amorphous 1:3:6 indium-gallium-zinc oxide, Zn atom (with a share of the trapped electrons; neighbours O at 2.03, 2.06 and 2.07 Å; nearest metal Ga at 2.56 Å; 1.42 Å from the defect) at an O vacancy (charge 0; the missing O was bonded to 1 Ga and 3 Zn; nearest metals Zn at 1.4 Å, Ga at 1.6 Å, Zn at 2.4 Å, Zn at 2.6 Å and Zn at 3.3 Å) | r²SCAN (remark: a learned potential made the glass; includes a lasting rearrangement of the glass) | number of s electrons gained within the atom's sphere on introducing the defect 0.06
amorphous 1:1:4 indium-gallium-zinc oxide, Zn atom (with a share of the trapped electrons; neighbours O at 1.95, 2.03 and 2.05 Å; nearest metal Ga at 2.41 Å; 2.92 Å from the defect) at an O vacancy holding one H (charge -1; as H on metal; the missing O was bonded to 2 Ga and 2 Zn; nearest metals Zn at 1.3 Å, Ga at 1.9 Å, Ga at 2.4 Å, Zn at 2.5 Å and Zn at 2.9 Å) | r²SCAN (remark: a learned potential made the glass; metals trap two of the electrons, and in HSE06 such forms are almost never as stable as charge +1) | number of s electrons gained within the atom's sphere on introducing the defect 0.07
amorphous 2:1:2 indium-gallium-zinc oxide, Zn atom (with a share of the trapped electrons; neighbours O at 1.91 and 1.97 Å; nearest metal Ga at 2.49 Å; 1.5 Å from the defect) at an O vacancy (charge 0; the missing O was bonded to 2 In, 1 Ga and 1 Zn; nearest metals Zn at 1.5 Å, Ga at 1.6 Å, In at 2.7 Å, In at 2.7 Å and Zn at 3.2 Å) | r²SCAN (remark: a learned potential made the glass) | number of s electrons gained within the atom's sphere on introducing the defect 0.12
amorphous 4:2:3 indium-gallium-zinc oxide, Ga atom (with a share of the trapped electrons; neighbours O at 1.84, 1.91 and 2.11 Å; nearest metal Zn at 2.46 Å; 1.49 Å from the defect) at an O vacancy with one H 2.2 Å away (charge -1; as H on metal; the missing O was bonded to 1 In, 1 Ga and 2 Zn; the metals nearest to the vacant site are Zn at 1.4 Å, Ga at 1.5 Å, Zn at 2.0 Å, In at 2.4 Å and Zn at 3.4 Å) | r²SCAN (remark: a learned potential made the glass; it may ionize in a larger cell; metals trap two of the electrons, and in HSE06 such forms are almost never as stable as charge +1) | number of s electrons gained within the atom's sphere on introducing the defect 0.15
a-GaZnO (Ga:Zn = 1:2), Zn atom (with a share of the trapped electrons; neighbours O at 1.96, 2.00 and 2.17 Å; nearest metal Ga at 2.47 Å; 1.97 Å from the defect) at an O vacancy (charge 0; the missing O was bonded to 1 Ga and 3 Zn; nearest metals Ga at 1.4 Å, Zn at 2.0 Å, Zn at 2.4 Å, Zn at 2.5 Å and Ga at 3.4 Å) | r²SCAN (remark: a learned potential made the glass; includes a lasting rearrangement of the glass) | number of s electrons gained within the atom's sphere on introducing the defect 0.07
amorphous 2:1:3 indium-gallium-zinc oxide, In atom (with a share of the trapped electrons; neighbours O at 2.07 and 2.07 Å; nearest metal Zn at 2.67 Å; 3.11 Å from the defect) at interstitial H (charge -1; as a hydroxyl; nearest metals Ga at 2.3 Å, In at 2.7 Å, Zn at 2.7 Å, In at 2.9 Å and In at 3.0 Å) | r²SCAN (remark: a learned potential made the glass; the structure isn't a minimum in HSE06; it may ionize in a larger cell; metals trap two of the electrons, and in HSE06 such forms are almost never as stable as charge +1) | number of s electrons gained within the atom's sphere on introducing the defect 0.31
amorphous 1:4:1 indium-gallium-zinc oxide, Ga atom (with a share of the trapped electrons; neighbours O at 1.88, 1.94, 1.96 and 2.03 Å; nearest metal Ga at 2.57 Å; 4.29 Å from the defect) at interstitial H (charge -1; as a hydroxyl; nearest metals Ga at 2.4 Å, In at 2.4 Å, Ga at 2.5 Å, Zn at 2.6 Å and Ga at 2.7 Å) | r²SCAN (remark: a learned potential made the glass; metals trap two of the electrons, and in HSE06 such forms are almost never as stable as charge +1) | number of s electrons gained within the atom's sphere on introducing the defect 0.05
a-GaZnO (Ga:Zn = 1:1), Zn atom (with a share of the trapped electrons; neighbours O at 1.96, 2.10 and 2.13 Å; nearest metal Ga at 2.59 Å; 1.66 Å from the defect) at an O vacancy (charge 0; the missing O was bonded to 2 Ga and 1 Zn; nearest metals Ga at 1.6 Å, Zn at 1.7 Å, Ga at 2.8 Å, Zn at 3.0 Å and Ga at 3.2 Å) | r²SCAN (remark: a learned potential made the glass) | number of s electrons gained within the atom's sphere on introducing the defect 0.06